Computed values

Task: estimate the binary-encounter-Bethe (BEB) theory on Hartree-Fock orbitals with an ωB97M-V threshold result for gaseous SiF(OMe)2 (name: fluorodimethoxosilicon) (remark: not checked against measurements).
Answer: total electron-impact ionization cross section at 10 eV 0.174 Å², total electron-impact ionization cross section at 12 eV 0.373 Å², total electron-impact ionization cross section at 15 eV 0.984 Å², total electron-impact ionization cross section at 20 eV 2.79 Å², total electron-impact ionization cross section at 30 eV 6.46 Å² and total electron-impact ionization cross section at 50 eV 10.1 Å²

Task: estimate the binary-encounter-Bethe (BEB) theory on Hartree-Fock orbitals with an ωB97M-V threshold result for gaseous SiH2Me (name: dihydrido(methyl)silicon) (remark: not checked against measurements).
Answer: total electron-impact ionization cross section at 10 eV 0.343 Å², total electron-impact ionization cross section at 12 eV 0.661 Å², total electron-impact ionization cross section at 15 eV 1.48 Å², total electron-impact ionization cross section at 20 eV 3.24 Å², total electron-impact ionization cross section at 30 eV 5.61 Å² and total electron-impact ionization cross section at 50 eV 7.19 Å²

Q: What does binary-encounter-Bethe (BEB) theory on Hartree-Fock orbitals with an ωB97M-V threshold give for gaseous Ge(SMe)4 (name: tetrakis(methanethiolato)germane) (remark: not checked against measurements)?
A: The total electron-impact ionization cross section at 10 eV is 0.391 Å², the total electron-impact ionization cross section at 12 eV is 2.15 Å², the total electron-impact ionization cross section at 15 eV is 5.73 Å², the total electron-impact ionization cross section at 20 eV is 12.4 Å², the total electron-impact ionization cross section at 30 eV is 21.5 Å² and the total electron-impact ionization cross section at 50 eV is 28.2 Å².

Q: What does binary-encounter-Bethe (BEB) theory on Hartree-Fock orbitals with an ωB97M-V threshold give for gaseous SiMe(OSiH3) (name: methyl(siloxo)silicon) (remark: not checked against measurements)?
A: The total electron-impact ionization cross section at 10 eV is 0.406 Å², the total electron-impact ionization cross section at 12 eV is 0.904 Å², the total electron-impact ionization cross section at 15 eV is 1.97 Å², the total electron-impact ionization cross section at 20 eV is 4.61 Å², the total electron-impact ionization cross section at 30 eV is 8.34 Å² and the total electron-impact ionization cross section at 50 eV is 11.1 Å².

Q: What does binary-encounter-Bethe (BEB) theory on Hartree-Fock orbitals with an ωB97M-V threshold give for gaseous ZnEt(NHMe) (name: ethyl(methylamido)zinc) (remark: not checked against measurements)?
A: The total electron-impact ionization cross section at 10 eV is 0.368 Å², the total electron-impact ionization cross section at 12 eV is 0.975 Å², the total electron-impact ionization cross section at 15 eV is 2.22 Å², the total electron-impact ionization cross section at 20 eV is 5.14 Å², the total electron-impact ionization cross section at 30 eV is 9.39 Å² and the total electron-impact ionization cross section at 50 eV is 13.0 Å².

Q: What does binary-encounter-Bethe (BEB) theory on Hartree-Fock orbitals with an ωB97M-V threshold give for gaseous GeMeEt (name: ethyl(methyl)germanium) (remark: not checked against measurements)?
A: The total electron-impact ionization cross section at 10 eV is 0.587 Å², the total electron-impact ionization cross section at 12 eV is 1.34 Å², the total electron-impact ionization cross section at 15 eV is 2.59 Å², the total electron-impact ionization cross section at 20 eV is 5.50 Å², the total electron-impact ionization cross section at 30 eV is 9.41 Å² and the total electron-impact ionization cross section at 50 eV is 12.3 Å².

Q: What does binary-encounter-Bethe (BEB) theory on Hartree-Fock orbitals with an ωB97M-V threshold give for gaseous Ir(OMe) (name: methoxoiridium) (remark: not checked against measurements; its ionization threshold is unsure; Hartree-Fock's electronic state may differ from DFT's)?
A: The total electron-impact ionization cross section at 10 eV is 0.318 Å², the total electron-impact ionization cross section at 12 eV is 0.959 Å², the total electron-impact ionization cross section at 15 eV is 2.32 Å², the total electron-impact ionization cross section at 20 eV is 4.60 Å², the total electron-impact ionization cross section at 30 eV is 7.76 Å² and the total electron-impact ionization cross section at 50 eV is 10.3 Å².

Q: What does binary-encounter-Bethe (BEB) theory on Hartree-Fock orbitals with an ωB97M-V threshold give for gaseous AlMe2(dmae) (name: (2-dimethylaminoethoxo)dimethylaluminium) (remark: not checked against measurements)?
A: The total electron-impact ionization cross section at 10 eV is 0.250 Å², the total electron-impact ionization cross section at 12 eV is 0.760 Å², the total electron-impact ionization cross section at 15 eV is 2.48 Å², the total electron-impact ionization cross section at 20 eV is 7.12 Å², the total electron-impact ionization cross section at 30 eV is 14.4 Å² and the total electron-impact ionization cross section at 50 eV is 20.7 Å².

Q: What does binary-encounter-Bethe (BEB) theory on Hartree-Fock orbitals with an ωB97M-V threshold give for gaseous MoCl5 (name: molybdenum pentachloride) (remark: not checked against measurements; its ionization threshold is unsure; Hartree-Fock's electronic state may differ from DFT's)?
A: The total electron-impact ionization cross section at 10 eV is 0.0355 Å², the total electron-impact ionization cross section at 12 eV is 0.205 Å², the total electron-impact ionization cross section at 15 eV is 1.69 Å², the total electron-impact ionization cross section at 20 eV is 6.14 Å², the total electron-impact ionization cross section at 30 eV is 12.3 Å² and the total electron-impact ionization cross section at 50 eV is 17.3 Å².

Q: What does binary-encounter-Bethe (BEB) theory on Hartree-Fock orbitals with an ωB97M-V threshold give for gaseous SnMe3(dmae) (name: (2-dimethylaminoethoxo)trimethyltin) (remark: not checked against measurements)?
A: The total electron-impact ionization cross section at 10 eV is 0.278 Å², the total electron-impact ionization cross section at 12 eV is 1.03 Å², the total electron-impact ionization cross section at 15 eV is 2.97 Å², the total electron-impact ionization cross section at 20 eV is 8.73 Å², the total electron-impact ionization cross section at 30 eV is 17.4 Å² and the total electron-impact ionization cross section at 50 eV is 24.8 Å².

Q: What does binary-encounter-Bethe (BEB) theory on Hartree-Fock orbitals with an ωB97M-V threshold give for gaseous NI (name: nitrogen monoiodide) (remark: not checked against measurements; its ionization threshold is unsure)?
A: The total electron-impact ionization cross section at 10 eV is 0.0208 Å², the total electron-impact ionization cross section at 12 eV is 0.523 Å², the total electron-impact ionization cross section at 15 eV is 1.59 Å², the total electron-impact ionization cross section at 20 eV is 3.14 Å², the total electron-impact ionization cross section at 30 eV is 5.03 Å² and the total electron-impact ionization cross section at 50 eV is 6.32 Å².

Q: What does binary-encounter-Bethe (BEB) theory on Hartree-Fock orbitals with an ωB97M-V threshold give for gaseous ZnMe2(NH3) (name: amminedimethylzinc) (remark: not checked against measurements)?
A: The total electron-impact ionization cross section at 10 eV is 0.252 Å², the total electron-impact ionization cross section at 12 eV is 0.806 Å², the total electron-impact ionization cross section at 15 eV is 2.05 Å², the total electron-impact ionization cross section at 20 eV is 4.61 Å², the total electron-impact ionization cross section at 30 eV is 8.44 Å² and the total electron-impact ionization cross section at 50 eV is 11.6 Å².

Q: What does binary-encounter-Bethe (BEB) theory on Hartree-Fock orbitals with an ωB97M-V threshold give for gaseous BBr3(thf) (name: tribromo(tetrahydrofuran)boron) (remark: not checked against measurements)?
A: The total electron-impact ionization cross section at 10 eV is 0.130 Å², the total electron-impact ionization cross section at 12 eV is 1.40 Å², the total electron-impact ionization cross section at 15 eV is 4.38 Å², the total electron-impact ionization cross section at 20 eV is 9.80 Å², the total electron-impact ionization cross section at 30 eV is 17.3 Å² and the total electron-impact ionization cross section at 50 eV is 23.3 Å².

Q: What does binary-encounter-Bethe (BEB) theory on Hartree-Fock orbitals with an ωB97M-V threshold give for gaseous As(SiMe3)Cl2 (name: dichloro(trimethylsilyl)arsine) (remark: not checked against measurements)?
A: The total electron-impact ionization cross section at 10 eV is 0.301 Å², the total electron-impact ionization cross section at 12 eV is 0.804 Å², the total electron-impact ionization cross section at 15 eV is 2.92 Å², the total electron-impact ionization cross section at 20 eV is 8.11 Å², the total electron-impact ionization cross section at 30 eV is 15.2 Å² and the total electron-impact ionization cross section at 50 eV is 20.6 Å².

Task: estimate the binary-encounter-Bethe (BEB) theory on Hartree-Fock orbitals with an ωB97M-V threshold result for gaseous ScMe2(OH) (name: hydroxodimethylscandium) (remark: not checked against measurements; Hartree-Fock's electronic state may differ from DFT's).
Answer: total electron-impact ionization cross section at 10 eV 0.197 Å², total electron-impact ionization cross section at 12 eV 0.756 Å², total electron-impact ionization cross section at 15 eV 2.02 Å², total electron-impact ionization cross section at 20 eV 4.79 Å², total electron-impact ionization cross section at 30 eV 8.43 Å² and total electron-impact ionization cross section at 50 eV 11.3 Å²

Task: estimate the binary-encounter-Bethe (BEB) theory on Hartree-Fock orbitals with an ωB97M-V threshold result for gaseous Ru(OAc)2 (name: bis(acetato)ruthenium) (remark: not checked against measurements; Hartree-Fock's electronic state may differ from DFT's).
Answer: total electron-impact ionization cross section at 10 eV 0.105 Å², total electron-impact ionization cross section at 12 eV 0.284 Å², total electron-impact ionization cross section at 15 eV 1.34 Å², total electron-impact ionization cross section at 20 eV 4.56 Å², total electron-impact ionization cross section at 30 eV 10.3 Å² and total electron-impact ionization cross section at 50 eV 15.9 Å²